DFT results

With PET-MAD-S 1.6 (machine-learned potential), we obtain for a neutral C vacancy (next to 4 Hf and 2 Mo) in Hf2Mo2C3 (P-1) (35-atom cell, from the pure elements) an energy of formation of 1.6 eV.
Calculations on a neutral Rh-on-Ga antisite in RhPdZnGa (P4mm) (32-atom cell, from the pure elements) with DFT (PBEsol) yield an energy of formation of 1.6 eV.
Calculations on a neutral Sb-site vacancy (V$_{Sb}$) (site 1 of 4) in Al$_6$NAsSb$_4$ (C2) (36-atom supercell, referenced to the pure elements) with DFT (PBEsol) yield an energy of formation of 1.7 eV.
With DFT (PBEsol), we obtain for a neutral O vacancy (4-fold site) in Sr2HfPtO6 (C2/m) (30-atom cell, from the pure elements) an energy of formation of 3.3 eV.
With SevenNet-0 (machine-learned potential), we obtain for a neutral F vacancy (3-fold site) in RbIO2F2 (Pca21) (24-atom cell, from the pure elements) an energy of formation of 3.0 eV.
With r2SCAN meta-GGA, we obtain for a neutral La-site vacancy (V$_{La}$) (next to 8 Ge and 8 Pd) in Pd$_4$La$_2$Ge$_3$As (P4mm) (30-atom supercell, referenced to the pure elements) an energy of formation of 4.8 eV.
Calculations on a neutral Br-site vacancy (V$_{Br}$) (site 1 of 4) in technetium tribromide (Pmmn) (Br-rich environment, 32 atoms per supercell) with rVV10 yield an energy of formation of 2.6 eV.
With DFT (PBEsol), we obtain for a neutral Te-site vacancy (V$_{Te}$) (site 6 of 6) in Zn$_3$Cd$_2$MgTe$_6$ (Pmm2) (24-atom supercell, referenced to the pure elements) an energy of formation of 2.5 eV.
Calculations on a neutral Ac-site vacancy (V$_{Ac}$) (6-fold site) in CoAc$_4$Cl$_5$ (C2/m) (30-atom supercell, referenced to the pure elements) with r2SCAN meta-GGA yield an energy of formation of 3.1 eV.
Calculations on a neutral C vacancy (site 5 of 6) in Nb3WSi2C6 (P3m1) (36-atom cell, from the pure elements) with HSE06 hybrid DFT (remark: doubtful: it includes the strain energy of another functional's geometry) yield an energy of formation of 1.5 eV.
With vdW-DF3-opt1, we obtain for a neutral Ge-site vacancy (V$_{Ge}$) (site 2 of 5) in Ge$_5$Si$_7$ (Pm) (Si-rich environment, 24 atoms per supercell) (remark: doubtful: it includes the strain energy of another functional's geometry) an energy of formation of 2.5 eV.
With r2SCAN meta-GGA, we obtain for a neutral Ir vacancy in BaIr (R-3m) (28-atom cell, Ba-rich) (remark: doubtful) an energy of formation of 0.8 eV.
Calculations on a neutral Ge interstitial (Ge$_{i}$) in ordered Sn$_{0.375}$Ge$_{0.25}$Si$_{0.375}$ (P3m1) (32-atom supercell, referenced to the pure elements) with DFT-LDA (remark: doubtful) yield an energy of formation of 2.7 eV.
With MACE-MPA-0 (machine-learned potential), we obtain for a neutral Sb antisite on the As site (Sb$_{As}$) (next to 1 Al and 3 Ga) in ordered Ga$_{0.5}$Al$_{0.5}$As$_{0.25}$Sb$_{0.75}$ (Pm) (32-atom supercell, referenced to the pure elements) an energy of formation of 0.3 eV.
Calculations on a neutral Zr-site vacancy (V$_{Zr}$) in ZrPbSc$_2$O$_6$ (R3) (70-atom supercell, referenced to the pure elements) with r2SCAN meta-GGA yield an energy of formation of 12.5 eV.
Calculations on a neutral Ir vacancy in HfIr4Al3 (P4/mmm) (32-atom cell, from the pure elements) with MS0 (remark: doubtful: it includes the strain energy of another functional's geometry) yield an energy of formation of 2.2 eV.
With rev-vdW-DF2, we obtain for a neutral Au-site vacancy (V$_{Au}$) (4-fold site) in SnZn$_4$Au$_3$Sr$_2$ (P$\bar{4}$m2) (30-atom supercell, referenced to the pure elements) (remark: doubtful: it includes the strain energy of another functional's geometry) an energy of formation of 1.0 eV.
Calculations on a neutral Sb-on-In antisite in InSb2O4Br (P4/mmm) (32-atom cell, from the pure elements) with r2SCAN meta-GGA yield an energy of formation of 2.5 eV.
Calculations on a neutral Te-site vacancy (V$_{Te}$) (site 4 of 4) in SnZr$_3$Te$_8$ (P6$_3$mc) (24-atom supercell, referenced to the pure elements) with PET-OMat-S (machine-learned potential) yield an energy of formation of 1.3 eV.
With PET-MAD-S 1.6 (machine-learned potential), we obtain for a neutral Sc antisite on the Y site (Sc$_{Y}$) (site 1 of 2) in ScY$_3$La$_{12}$ (P4/mmm) (32-atom supercell, referenced to the pure elements) (remark: doubtful: it relaxed to a cell whose proportions differ from the given one's by over 8%) an energy of formation of 0.0 eV.
Calculations on a neutral In-on-Sc antisite (site 2 of 2) in ScInAl2N4 (P3m1) (48-atom cell, from the pure elements) with r2SCAN meta-GGA yield an energy of formation of 3.6 eV.
With HSE06 hybrid DFT, we obtain for a neutral Ba interstitial in BaIrRhB2 (I-4m2) (25-atom cell, from the pure elements) (remark: doubtful: it includes the strain energy of another functional's geometry) an energy of formation of 4.3 eV.
Calculations on a neutral Rh vacancy (next to 3 Sn and 6 U) in URhSn (P-62m) (27-atom cell, from the pure elements) with r2SCAN meta-GGA (remark: doubtful: it includes the strain energy of another functional's geometry) yield an energy of formation of 2.2 eV.
With HSE06 hybrid DFT, we obtain for a neutral Pu-site vacancy (V$_{Pu}$) in plutonium ditelluride (P4/nmm) (Te-rich environment, 24 atoms per supercell) (remark: doubtful: it includes the strain energy of another functional's geometry) an energy of formation of 0.2 eV.